Simulation summary

[optB88-vdW//rev-vdW-DF2] the reaction SiCl* + H* → HCl* + Si* on Si/Ti-terminated Ti5Si3(0001) (remark: the same calculation in rev-vdW-DF2 missed its lab check; the program warned about an electronic state; only an estimate, as no saddle converged): barrier height from the separately adsorbed reactants = 2.27 eV
[DFT (r2SCAN)] near-interface Ga vacancy, SiO2 on the polar faces of GaN, 5.9 Å into the GaN from interface 1 (Ga-face (0001) GaN against SiO2), site bonded to 4 N (remark: one site in one model; the defect moves or rebonds away from this site; a broken-symmetry spin state; the same calculation in HSE06 missed its lab check): effective electron correlation energy, U_eff, of the defect in charge state +1 = 0.05 eV
[r²SCAN with HSE06 band edges] CuAu-ordered GaAlAs2, Nb_Ga center, ordered alloy (remark: a charge may not be stable): maximum stable charge state = 2 e
[LAK on r²SCAN geometries] amorphous oxide with a metal composition of In:Ga:Zn = 5:1:6, Zn atom (bonded to 4 O at 1.91 to 2.01 Å) (the lower in coupling of 2 such), undefected host, quenched structure no. 7 (remark: such values missed their lab check; a learned potential made the glass): C_Q(⁶⁷Zn) = 18.8 MHz
[r²SCAN on HSE06 geometries] diamond (carbon), nearest-neighbor N_C–As_C pair, charge +1, spin 1/2, about Cs symmetry, nucleus: C with 4 C at 1.53 to 1.54 Å, 3.71 Å from the atom with the most spin, mean of 2 alike: site spin magnetisation (Voronoi-cell integration) = 0.011 electrons
[hybrid DFT (HSE06)] C-type yttria, nearest-neighbor Al_Y–Al_Y pair, charge -1, spin 1/2, on the Y site with 6 O at a mean 2.28 Å and the Y site with 6 O at a mean 2.28 Å, about C1 symmetry, nucleus: Al with 4 O at 1.82 to 1.86 Å, part of the defect, 3.26 Å from the atom with the most spin (remark: the isotropic part lacks core polarization): smallest-magnitude principal value of the ²⁷Al hyperfine tensor = 27.9 MHz, intermediate-magnitude principal value of the ²⁷Al hyperfine tensor = 28.2 MHz, principal ²⁷Al hyperfine coupling of largest magnitude = 30.0 MHz
[HSE06 on r²SCAN geometries] amorphous InGaO_x (In/Ga = 1/1), O atom (bonded to 1 In and 2 Ga; 3.11 Å from the defect) at an O vacancy holding two H (charge 0; as two H on metals; the missing O was bonded to 3 Ga; nearest metals Ga at 1.6 Å, Ga at 2.1 Å, Ga at 2.4 Å, In at 3.3 Å and Ga at 3.4 Å) (remark: such values missed their lab check; a learned potential made the glass; includes a lasting rearrangement of the glass): NQCC C_Q for ¹⁷O = 5.92 MHz
[rev-vdW-DF2] monolayer WSe2 on a polar monolayer of CuBiP2Se6, 2×2 on 1×1 cells, the polar layer strained to fit, the polar layer's dipole towards WSe2, which lies on its side with the Cu (remark: not checked against measurements; sensitive to the choice of valence shells): interlayer binding energy = 18.39 meV/Å^2, interlayer gap Δz between the interfacial atomic planes = 3.310 Å